| crystal | space group | theory | elastic modulus c11 [GPa] | elastic modulus c12 [GPa] | elastic modulus c13 [GPa] | elastic modulus c22 [GPa] | elastic modulus c23 [GPa] | elastic modulus c33 [GPa] |
|---|---|---|---|---|---|---|---|---|
| BaCa2Rh | Cmcm | DFT-r2SCAN | 51.1 | 15.7 | 21.5 | 24.8 | 11.3 | 34.6 |